With r2SCAN meta-GGA, we obtain for an O atom (neighbours Ga at 1.86 Å (which has 3 O), Zn at 2.06 Å (5 O), Zn at 2.16 Å (4 O), In at 2.19 Å (5 O); 2.7 Å from the defect) at interstitial H (charge -1; as H on metal; nearest metals Ga at 1.6 Å, Ga at 2.5 Å, In at 2.7 Å, Ga at 3.2 Å and Ga at 3.8 Å) in low-density a-InGaZnO4 model with ρ = 5.24 g·cm⁻³ (remark: not checked against measurements; a learned potential made the glass; usually not the lowest form at this charge; without the cell's charged background, about 0.2 eV higher per unit of positive charge; with the core hole its sign may differ) an initial-state ΔBE(O 1s) vs. the O mean in the defect-free film of -0.61 eV and an initial-state ΔBE(O 1s) vs. the same atom without the defect of -0.46 eV.